Computed values

G0W0 from HSE06 predicts that rutile iron difluoride has a G0W0/HSE06 lowest spin-allowed direct bandgap of 5.69 eV, a CBM exchange splitting (G0W0, HSE06 starting point) of 0.00 eV, a G0W0 quasiparticle band gap with an HSE06 starting point of 5.45 eV and an exchange splitting of the valence band maximum from G0W0 on top of HSE06 of 0.00 eV.
r2SCAN+rVV10 gives K2NiI6 in Fm-3m a ΔHf of -0.78 eV per atom.
r²SCAN predicts that K2CdGe in Cmcm has a ΔHf of -0.21 eV per atom.
GGA-PBE predicts that ordered Sc0.5Ga0.5N in P3m1 has a theoretical density of 4.50 g/cm³, an E_hull (compound itself excluded from the hull) of 193 meV/atom and a cohesive energy Ec of 5.31 eV per atom.
GGA-PBEsol predicts that Lu2Se3 (lutetium sesquiselenide) in P2_1/m has a theoretical density of 8.13 g/cm³.
r²SCAN gives CsMnFe2Se4 in P2 a volume of 31.3 Å^3/atom.
r²SCAN predicts that orthorhombic Ca2Si in Pnma has a net magnetic moment μ of 0.00 μB/atom.
r2SCANh gives ScWO4 in C2/m a calculated direct gap Eg^dir of 1.92 eV, a theoretical density of 7.09 g/cm³ and an E_hull (compound itself excluded from the hull) of 21 meV/atom.
r²SCAN predicts that Mn2FeTaO6 in P1 has a maximum local magnetic moment of 4.03 μB, a spontaneous magnetization of 0.53 T and an E(lowest non-FM order) − E(FM) of -141 meV per magnetic atom.
r2SCAN+U predicts that Sr4MnO5 in P3m1 has a ΔHf of -2.76 eV per atom.
r²SCAN predicts that NaMo3Te3 in P6_3/m has a ΔHf of -0.51 eV per atom.
r2SCAN+U predicts that BiVO3 in P2_1/c has a theoretical density of 8.51 g/cm³ and an E_hull (compound itself excluded from the hull) of 57 meV/atom.
r2SCAN+rVV10 predicts that HfTiN2Cl2 in P2_1/m has a theoretical density of 5.00 g/cm³, an E_hull (compound itself excluded from the hull) of 33 meV/atom and a cohesive energy Ec of 5.98 eV per atom.
r²SCAN gives ScZr5Al2 in I4/mmm a theoretical density of 5.49 g/cm³, an E_hull (compound itself excluded from the hull) of 15 meV/atom, a cohesive energy Ec of 5.25 eV per atom and a density of states at the Fermi level of 0.85 per eV per atom.
HSE gives RbKLiAlF6 in F-43m a calculated VBM–CBM gap of 10.06 eV.
r²SCAN predicts that K2CuO2 in Immm has a volume of 15.2 Å^3/atom.